First-principles data

formula, space group, functional, result
MgZnW2N4, P-3m1, r2SCAN, magnitude of the Zn quadrupole coupling constant 3.43 MHz; max. NQR freq. (Zn) 1.03 MHz; electric field gradient Vzz at W -3.65 ×10²¹ V/m²; asymmetry parameter η of the W EFG tensor 0.00
La4Te2SeS, P2/m, r2SCAN+rVV10, average volume per atom 30.1 Å^3/atom
CsCaTiBr6, C2, r2SCAN+U+rVV10, mean Bader effective charge QB of Cs 0.88 e; mean Bader effective charge QB of Ca 1.56 e; mean Bader effective charge QB of Ti 1.83 e; mean Bader effective charge QB of Br -0.71 e
LiGdUF8, I-4, r2SCAN+U, E_form -3.97 eV/atom
Ca2GaAlO5, Cmc2_1, r2SCAN, "m*h,∥c 1.6 m_e; hole effective mass along a 6.8 m_e; hole effective mass along b 9.3 m_e"
NbWS4, Pm, r2SCAN+rVV10, nearest-neighbour W–S distance 2.41 Å; nearest-neighbour Nb–S distance 2.45 Å
C22H16N2O8, P-1, r2SCAN+rVV10, formation energy relative to the convex hull 208 meV/atom; energy of cohesion 5.33 eV/atom; density 1.62 g/cm^3
Hf3PdN, Cmcm, r2SCAN, real part of the relative permittivity at 633 nm -0.29; absorptive part ε2 of the complex permittivity for 633 nm light 20
Ag6MoF12, R-3, r2SCAN, spin polarization at EF 93 %
PdInTiTe3, P2_1/m, r2SCAN+rVV10, absorption cross section per unit volume of a small sphere in water from 400 to 700 nm 13 μm²/μm³; absorption cross section per unit volume of a small sphere in water from 700 to 1350 nm 4.6 μm²/μm³
RbAuPSe2S, C2/m, r2SCAN+rVV10, mean Bader effective charge QB of Rb 0.83 e; mean Bader effective charge QB of Au -0.03 e; mean Bader effective charge QB of P 0.84 e; mean Bader effective charge QB of Se -0.35 e; mean Bader effective charge QB of S -0.94 e
Rb2Zn2TeO6, C2/m, HSE06, calculated minimum direct band gap 4.00 eV; calculated band-gap energy (incl. SOC) 3.93 eV; calculated SOC-corrected minimum direct gap 4.01 eV